First-principles data

At the r2SCAN+rVV10 level, a rearranged form of bare monoclinic HfO2(001), after adsorbing 11.4 HF per nm² (1.05 nm² cell) (remark: a rebuilt layer, which a real surface needn't reach; from a provisional projection) shows an average O-Hf back-bond ICOHP before surface modification (bonds that stay intact, surface O that receives 1 added H) of -7.17 eV and a post-modification mean ICOHP of surviving back bonds to Hf at surface O bonded to 1 added H of -5.06 eV.